Calculated properties

* Rb2MnS2 (Ibam, No. 72): DFT-r2SCAN (remark: not the ground state) largest spin moment on one atom 4.220 μB
* Bi3SbTe6 (Cm, No. 8), 2D sheet, 3 layers: PBE0@PBE calculated smallest direct gap 1.306 eV
* NiO, (001) film, about 8 Å thick, with Mg for the outermost Ni: DFT-PBE mean distance to the nearest neighbour 2.093 Å, height between the outermost atoms 6.433 Å, distance from a replaced site to the nearest atom of the rest of the film 2.083 Å
* ordered In0.6Ga0.4P0.8As0.2 (R3m, No. 160): DFT-PBE lattice constant a 4.122 Å, lattice constant c 50.53 Å, density 4.575 g/cm³, mean distance to the nearest neighbour 2.472 Å, shortest distance between two atoms 2.381 Å